DFT results

TaNb2Co2Al7 (No. 8), uniaxially strained by -1.5% along [010]
functional: PET-OMat-S (machine-learned potential)
energy relative to the unstrained cell: 3.024 meV/atom
uniaxial stress, positive in tension: -4.359 GPa

Au2Ag3NiIn2 (Amm2)
functional: PBEsol
bulk modulus: 128 GPa

TlNa2Bi (No. 59)
functional: PBEsol
energy of formation: -0.3 eV per atom

VPt2SSe5 (No. 156), collinear AFM, moments changing sign from one (0001) plane to the next
functional: HSE06
remark: doubtful: the run may have ended in a false, metastable or unconverged electronic or spin state
largest spin moment on one atom: 1.717 μB

KLuS2 (potassium lutetium sulfide) (No. 166)
functional: LDA
mean electron mass: 0.49 electron masses

ZrNbPt2Pd4 (P4/mmm)
functional: PBEsol
volume: 15 Å³ per atom

Mg2LaBiO6 (R3), R3 order with 62% unlike pairs
functional: HSE06
density: 6.387 g/cm³
mean distance to the nearest neighbour: 2.094 Å
lattice constant a: 5.505 Å
lattice constant c: 29.27 Å

Hf5ZrSn2Ge (Amm2), -1.2% uniaxial strain along [010]
functional: r2SCAN
volume: 21 Å³ per atom

TiAuAl (No. 194), (10-10) biaxial strain, ε = +0.75%
functional: PBEsol+DMFT
largest lasting moment of a d shell in the paramagnet: 0.456 μB
largest instantaneous moment of a d shell: 1.712 μB
mass enhancement of the quasiparticles: 1.363

C6H6BFO2 (No. 14), (010) biaxial strain, ε = +2%
functional: r²SCAN+D3(BJ)
remark: doubtful: two programs disagree under rVV10
hole mass (harmonic mean over directions): 3.769 m_e

Co5CuTi6 (No. 65), (100) biaxial strain, ε = -1%
functional: PBEsol
density of states within about 0.4 eV of the Fermi level: 1.122 states/eV per atom
spin polarisation near the Fermi level: 10.19 %
largest spin moment on one atom: 0.721 μB
energy relative to the unstrained cell: 2.107 meV/atom
mean in-plane stress, positive in tension: -2.446 GPa

WCrS6 (No. 129)
functional: PBEsol
volume: 27 Å³ per atom

La2VNiO6 (No. 148), (0001) biaxial strain, ε = +1%
functional: PBEsol
remark: not the ground state
net moment: 0.2 μB per atom

inverse Heusler Fe2CoGe, (110) biaxial strain, ε = +1%
functional: MACE-MPA-0 (machine-learned potential)
volume: 12 Å³ per atom

HfNbS3Te (No. 156)
functional: rev-vdW-DF2
volume: 22 Å³ per atom

Zr8Co3Cu (No. 21), (010) biaxial strain, ε = -0.5%
functional: vdW-DF2
density of states within about 0.4 eV of the Fermi level: 1.362 states/eV per atom
energy relative to the unstrained cell: 0.288 meV/atom
mean in-plane stress, positive in tension: -0.391 GPa

LaCdIn2Al4 (No. 123)
functional: MS2
volume: 23 Å³ per atom

Al2SbP (I-42d), at 1 GPa
functional: PBEsol
volume: 25 Å³ per atom

Sn2H2Cl4 (No. 14)
functional: r²SCAN+D3(BJ)
volume: 25 Å³ per atom

ordered Cu3Si0.5Ge0.5 (No. 25), uniaxially strained by -1% along [100]
functional: optB88-vdW
calculated band gap: 0.0 eV

Zn2Si2PSb2As (C2), +1.5% biaxial strain in the (001) plane
functional: PBEsol
remark: doubtful: the gap is so narrow that the bands may be inverted
mean electron mass: 0.06 electron masses

Ga7PAs4Sb2 (R3m)
functional: HSE06
energy of formation: -0.4 eV per atom

Ta2MoOs (No. 225), (111) biaxial strain, ε = +4.5%
functional: PET-OMat-S (machine-learned potential)
volume: 17 Å³ per atom

BeTiIrGa (F-43m)
functional: PET-OMAD-S (machine-learned potential)
remark: without LO-TO splitting
top optical phonon: 339 cm⁻¹